First-principles data

Task: estimate the PET-OMat-S (machine-learned potential) result for Ca6 Cu2 Ni1 Rh1 [Pm, No. 6].
Answer: transverse speed of sound in a polycrystal 2.090 km/s and elastic Debye temperature 237.3 K

Q: What does PET-OMat-S (machine-learned potential) give for Fe1 Mn11 Ni2 Pd2 Pt4 [I4mm, No. 107] (remark: doubtful: it relaxed to a cell whose proportions differ from the given one's by over 8%)?
A: The transverse speed of sound in a polycrystal is 2.061 km/s and the elastic Debye temperature is 286.5 K.

Q: What does MACE-MPA-0 (machine-learned potential) give for As5 Bi2 Sb1 Te6 [Pm, No. 6]?
A: The transverse speed of sound in a polycrystal is 1.465 km/s and the elastic Debye temperature is 156.8 K.

Task: estimate the PET-OMAD-S (machine-learned potential) result for Ag₂Nb₂Se₅S [#38].
Answer: transverse speed of sound in a polycrystal 1.987 km/s and elastic Debye temperature 245.4 K

Task: estimate the PBEsol result for Co3 Pd1 Pt1 [R3m, No. 160].
Answer: transverse speed of sound in a polycrystal 2.994 km/s and elastic Debye temperature 428.6 K

Task: estimate the MACE-MPA-0 (machine-learned potential) result for K2Ir2TeSe3 [Cm].
Answer: transverse speed of sound in a polycrystal 1.943 km/s and elastic Debye temperature 221.3 K

Task: estimate the PET-OMat-S (machine-learned potential) result for Ag1 Au1 Cr2 Pd4 [I4/mmm, No. 139].
Answer: transverse speed of sound in a polycrystal 2.379 km/s and elastic Debye temperature 315.8 K

Q: What does PBEsol give for Cr1 Pt3 [P6<sub>3</sub>/mmc, No. 194]?
A: The transverse speed of sound in a polycrystal is 2.376 km/s and the elastic Debye temperature is 325.9 K.

Task: estimate the PET-OMat-S (machine-learned potential) result for La6Hf2Sc [Immm].
Answer: transverse speed of sound in a polycrystal 1.431 km/s and elastic Debye temperature 150.5 K

Q: What does r2SCAN give for Bi1 Mg2 P3 Sr4 [Cm, No. 8]?
A: The transverse speed of sound in a polycrystal is 2.611 km/s and the elastic Debye temperature is 280.0 K.

Q: What does MACE-MPA-0 (machine-learned potential) give for Al6 Cr1 Fe4 [Immm, No. 71]?
A: The transverse speed of sound in a polycrystal is 3.215 km/s and the elastic Debye temperature is 452.6 K.

Q: What does PBEsol give for Ag1 Ni1 Pt4 [P4/mmm, No. 123]?
A: The transverse speed of sound in a polycrystal is 2.072 km/s and the elastic Debye temperature is 284.4 K.

Task: estimate the r2SCAN result for Co2 Ni1 Ru3 [P3m1, No. 156].
Answer: transverse speed of sound in a polycrystal 3.556 km/s and elastic Debye temperature 510.2 K

Q: What does HSE06 give for Ag3 Ba1 O6 Sr2 [C2/m, No. 12]?
A: The transverse speed of sound in a polycrystal is 2.750 km/s and the elastic Debye temperature is 365.9 K.

Task: estimate the PET-MAD-S 1.6 (machine-learned potential) result for N3 Ta2 V1 [R32, No. 155].
Answer: transverse speed of sound in a polycrystal 4.174 km/s and elastic Debye temperature 635.9 K

Task: estimate the PET-OMAD-S (machine-learned potential) result for Hf1 Se1 Te3 [Ama2, No. 40].
Answer: transverse speed of sound in a polycrystal 1.873 km/s and elastic Debye temperature 200.3 K

Task: estimate the MACE-MPA-0 (machine-learned potential) result for Cs1 Na2 S1 Se3 Ta1 [Cm, No. 8].
Answer: transverse speed of sound in a polycrystal 1.430 km/s and elastic Debye temperature 147.4 K

Q: What does PET-OMat-S (machine-learned potential) give for Ti3Rh6Fe2Co [C2/m]?
A: The transverse speed of sound in a polycrystal is 3.005 km/s and the elastic Debye temperature is 415.8 K.

Q: What does PBEsol give for Ag2 Cd6 Sr1 Zn2 [Amm2, No. 38]?
A: The transverse speed of sound in a polycrystal is 1.500 km/s and the elastic Debye temperature is 182.3 K.

Q: What does PBEsol give for WRuCuNi [Pmmm]?
A: The transverse speed of sound in a polycrystal is 2.699 km/s and the elastic Debye temperature is 386.9 K.

Q: What does SevenNet-l3i5 (machine-learned potential) give for Mg3 O1 Sn2 Sr3 [P1, No. 1]?
A: The transverse speed of sound in a polycrystal is 1.859 km/s and the elastic Debye temperature is 205.1 K.

Q: What does PET-OMat-S (machine-learned potential) give for Ir6Fe3Ni5 [Amm2]?
A: The transverse speed of sound in a polycrystal is 2.817 km/s and the elastic Debye temperature is 399.6 K.

Q: What does Hartree-Fock give for Al2 O5 S1 Si2 [Cm, No. 8]?
A: The transverse speed of sound in a polycrystal is 5.545 km/s and the elastic Debye temperature is 806.1 K.

Task: estimate the PET-MAD-S 1.6 (machine-learned potential) result for Rb2InBiBr4Cl2 [P1].
Answer: transverse speed of sound in a polycrystal 1.092 km/s and elastic Debye temperature 108.6 K

Q: What does SevenNet-0 (machine-learned potential) give for Ir1 O12 Rh1 Y5 [C2, No. 5]?
A: The transverse speed of sound in a polycrystal is 2.929 km/s and the elastic Debye temperature is 411.0 K.

Task: estimate the PET-OMAD-S (machine-learned potential) result for Ti6In6P2N [C2/m].
Answer: transverse speed of sound in a polycrystal 2.705 km/s and elastic Debye temperature 339.9 K

Task: estimate the SOGGA result for ordered Pt<sub>2</sub>AgSe<sub>1.5</sub>S<sub>1.5</sub> [P3m1, No. 156].
Answer: transverse speed of sound in a polycrystal 1.562 km/s and elastic Debye temperature 197.5 K

Q: What does MACE-MPA-0 (machine-learned potential) give for Co2 Ga1 Os2 [Cm, No. 8]?
A: The transverse speed of sound in a polycrystal is 2.382 km/s and the elastic Debye temperature is 339.8 K.

Task: estimate the SevenNet-l3i5 (machine-learned potential) result for ordered Ba<sub>0.5</sub>Sr<sub>0.5</sub>La<sub>4</sub>Mg [I4/mmm, No. 139].
Answer: transverse speed of sound in a polycrystal 1.072 km/s and elastic Debye temperature 107.9 K

Q: What does r2SCAN give for CsRbNbCl4Br2 [I-4m2]?
A: The transverse speed of sound in a polycrystal is 1.390 km/s and the elastic Debye temperature is 146.2 K.

Task: estimate the SevenNet-0 (machine-learned potential) result for Be4 Fe3 Ru1 Si4 [Imm2, No. 44].
Answer: transverse speed of sound in a polycrystal 3.480 km/s and elastic Debye temperature 535.3 K

Task: estimate the PET-OMat-S (machine-learned potential) result for Co1 Fe4 Ni1 Sn6 [Immm, No. 71].
Answer: transverse speed of sound in a polycrystal 2.178 km/s and elastic Debye temperature 278.2 K